Calculated properties

hexagonal close-packed nickel, uniaxially strained by +3% along [0001]; DFT (r2SCAN); net spin moment 0.70 μB per atom; vs observed: unstrained Ni (Fm-3m): saturation moment per atom 0.6 μB (bulk)
MoFeIr2 (Pmmm), on the lattice of CrFeIr2; DFT (r2SCAN); net spin moment 0.70 μB per atom
CuMn2IO6 (R3); DFT (PBEsol); net spin moment 0.80 μB per atom
F6FeNa (R-3); hybrid DFT (HSE06); net spin moment 0.38 μB per atom
Co3CuAl3 (R3m), +3% uniaxial strain along [0001], other dimensions held; hybrid DFT (HSE06); net spin moment 0.74 μB per atom
Ba2FeO6Ru (P4/mmm), P4/mmm ordering, 67% unlike pairs; hybrid DFT (HSE06); net spin moment 0.80 μB per atom
VCrP8 (C2), on the lattice of TiCrP8; DFT (r2SCAN) (remark: doubtful); net spin moment 0.05 μB per atom
CuFe2Se4 (C2/m); hybrid DFT (HSE06); net spin moment 0.72 μB per atom
Co4FeTa (F-43m), at the lattice parameters of HfFeCo4; DFT (LDA); net spin moment 1.00 μB per atom
Mg2Mn2S3Se (C2/m); hybrid DFT (HSE06); net spin moment 0.00 μB per atom
Ni4Pt (I4/mmm), collinear AFM, moments changing sign from one (100) plane to the next; DFT (PBEsol) (remark: doubtful: a label or description may not fit the structure that was computed); net spin moment 0.00 μB per atom
CrRuP (Pnma), +2.4% biaxial strain in the (001) plane, other dimensions held; DFT (r2SCAN); net spin moment 0.00 μB per atom
CoCu4In7 (Cmm2); DFT (PBEsol); net spin moment 0.09 μB per atom
O6Ta2V (P42/mnm), +3% (001) biaxial strain; SCAN (remark: not the ground state); net spin moment 0.33 μB per atom
UPt2In (I4/mmm), +3% biaxial strain in the (001) plane, other dimensions held; DFT (PBEsol); net spin moment 0.00 μB per atom
Br2Cr2OS (Pmmn), 1 GPa; DFT (r2SCAN); net spin moment 1.00 μB per atom
Fe2Mn5Ni7 (P4/mmm), +1.2% (001) biaxial strain; DFT (r2SCAN); net spin moment 2.26 μB per atom
Zr2FeRh (Fm-3m); mBEEF; net spin moment 0.27 μB per atom
Ni2P2O7 (C2/m); MS0; net spin moment 0.36 μB per atom
Ru2CoPtNi2 (P4mm); DFT (r2SCAN); net spin moment 0.46 μB per atom
CrRh3 (Pm-3m), uniaxially strained by +3.6% along [111]; WC; net spin moment 0.32 μB per atom
WCo2 (Fd-3m), spins ferromagnetic; WC; net spin moment 0.00 μB per atom
Tl2MnSnTe4 (I-42m); Hartree-Fock; net spin moment 0.00 μB per atom
AlNp2Rh2 (P4/mbm); optPBE-vdW; net spin moment 1.38 μB per atom